Computed values

| formula | system | functional | remark | result |
|---|---|---|---|---|
| sapphire (Al2O3) | nearest-neighbor Mg(Al)–Cl(O) pair, charge +1, spin 1/2, about C1 symmetry, nucleus: Mg with 4 O at 1.86 to 2.22 Å and 1 Cl at 2.32 Å, part of the defect, 2.62 Å from the atom with the most spin | r2SCAN on HSE06 geometries | this charge is never the stable one; the isotropic part lacks core polarization | isotropic ²⁵Mg hyperfine coupling a 0.95 MHz; axial ²⁵Mg hyperfine coupling b (A∥ = a + 2b) -0.16 MHz |
| acid hydrolysis of the Si–F bond in Si(OH)3-F by aqueous H3O⁺ | 4 additional explicit water molecules, 1 M etchant, associative mechanism | DLPNO-CCSD(T)/CBS//B3LYP-D4 plus ωB97M-V/SMD solvation | this method missed its lab check; probably too high, as the hydronium must stay beside the bond | Gibbs energy barrier at 25 °C (largest rise from the reactants or any minimum reached first) 104.8 kJ/mol; log10 of the Eyring rate per bond in s⁻¹ (25 °C, 1 mol/L of etchant) -5.6 |